Calculated properties

formula  symmetry  system  theory  remark  adsorption energy per O atom relative to ½ O₂ (negative = bound, no ZPE) [eV]
cobalt monosilicide  P2₁3  free-standing 0.62 nm thick (110) film, 12 atomic layers, both faces Si-terminated and cut 0.58 Å above the next Co/Si layer, with 3.7 O atoms/nm² adsorbed in an ordered layer on the top face  PBEsol on rescaled r2SCAN geometries  not checked against measurements  -3.14